beta-gallium oxide (space group C2/m, #12), Fe_Ga–Mg_Ga center, charge 0, spin 2, on the Ga site with 6 O at a mean 2.00 Å and the Ga site with 6 O at a mean 2.00 Å, about C1 symmetry, nucleus: O with 3 Ga at 1.86 to 2.07 Å and 1 Fe at 2.10 Å, 2.1 Å from the atom with the most spin; r²SCAN on HSE06 geometries (remark: in a test radical the isotropic part was over 25% off the all-electron value); isotropic ¹⁷O hyperfine coupling a: -14.8 MHz; axial ¹⁷O hyperfine coupling b (A∥ = a + 2b): -4.60 MHz
chlorine loss from adsorbed SiClF (SiClF* → SiF* + Cl*) on the Mo/Si-terminated (110) slab of tetragonal MoSi₂; optB88-vdW//rev-vdW-DF2 (remark: not checked against measurements); reaction energy (each species adsorbed separately): -0.21 eV
Mo_Ni defect 1.4 Å beneath the Al-terminated (100) surface of NiAl; BEEF-vdW on rescaled rev-vdW-DF2 geometries (remark: the same calculation in rev-vdW-DF2 missed its lab check on pure metals; the clean slab may be magnetic); substitution energy (Mo taken from solid Mo, Ni returned to ferromagnetic solid Ni): 1.08 eV
3C-silicon carbide, Mg_Si center, overall spin moment 3 μB when the defect charge is +1, 2 μB when it is 0; HISS + one-dimensional multiphonon theory with HSE06 coupling (remark: the carrier changes its orbital on the way; such values missed their lab check badly, and real capture can be far faster); direct multiphonon capture cross-section at 300 K (hole capture at charge 0): 3.8e-15 cm²
gaseous GaI, name: gallium monoiodide; binary-encounter-Bethe (BEB) theory on G0W0 levels//ωB97X-D3(BJ) (remark: not checked against measurements); total electron-impact ionization cross section at 70 eV: 9.32 Å²; total electron-impact ionization cross section at 100 eV: 8.54 Å²; total electron-impact ionization cross section at 200 eV: 6.39 Å²; total electron-impact ionization cross section at 500 eV: 3.75 Å²; total electron-impact ionization cross section at 1000 eV: 2.32 Å²
HCN* → CN* + H* on Si-terminated Mo₃Si(110) with 17.7 Si/nm² preadsorbed, lateral cell area: 1.35 nm²; optB88-vdW//rev-vdW-DF2 (remark: the same calculation in rev-vdW-DF2 missed its lab check on clean surfaces' barriers; the surface itself rearranges; the search may have missed a lower arrangement of the layer; the saddle is mainly another motion than the bond's breaking); activation barrier from the adsorbed reactant: 1.49 eV; energy of the transition state relative to the gas-phase reactant: 0.05 eV
a 5-atom Nb cluster on a free monolayer of MoS2, with one top S in 16 missing, lowest form found, unreacted with the surface; DFT-PBEsol (remark: the same calculation in r2SCAN+rVV10 missed its lab check; rests on an intact structure that is metastable against reacting with the surface; the program warned about an electronic state); binding energy per atom against free atoms (positive if bound): 5.82 eV
a-InGaO (In:Ga = 1:5), O atom (bonded to 3 Ga; 2.55 Å from the defect) at interstitial H (charge -1; as a hydroxyl; nearest metals Ga at 2.5 Å, Ga at 2.6 Å, Ga at 2.8 Å, Ga at 3.0 Å and Ga at 3.2 Å); DFT-r2SCAN (remark: not checked against measurements; a learned potential made the glass; metals trap two of the electrons, and in HSE06 such forms are almost never as stable as charge +1; includes a lasting rearrangement of the glass; without the cell's charged background, about 0.2 eV higher per unit of positive charge; with the core hole its sign may differ); initial-state O 1s binding-energy shift (relative to its element's mean in the defect-free film): 0.36 eV; initial-state O 1s binding-energy shift (relative to the same atom without the defect): -0.43 eV
As dangling bond (backed by two Ga and one In) with O in place of the As near the interface of Al2O3 on In0.5Ga0.5As(110), interface 2: lower (110) face of In₀.₅Ga₀.₅As abutting Al₂O₃, 1.0 Å into In₀.₅Ga₀.₅As; DFT-HSE06 (remark: one site in one model; the defect moves or rebonds away from this site; this method missed its lab check); isotropic In-115 hyperfine coupling of the atom with the most spin (charge state -1): 2155.6 MHz
bare α-Al2O3(0001), S atom (bonded to O and Al of the surface) of adsorbed atomic S, coverage 0.73 per nm²; PBEsol ΔSCF on r²SCAN+rVV10 geometries (remark: not checked against measurements; less sure, as electrons probably drifted into a level that the hole pulls down); core-level S 2p3/2 binding-energy shift (relative to S bonded to 2 H in gaseous H2S): -2.49 eV
protolytic elimination of CH₄ from AlH(CH₃)₂ + H₂ to form AlH₂(CH₃) in the gas phase; PBE0-D3(BJ)//ωB97X-D3(BJ); reaction enthalpy at 298 K: -13.6 kJ/mol
addition reaction VOCl₃ + CH₃OH → V(CH₃O)(OH)Cl₃ in the gas phase; CCSD(T)//ωB97X-D3(BJ) (remark: not checked against measurements); reaction enthalpy at 298 K: 48.9 kJ/mol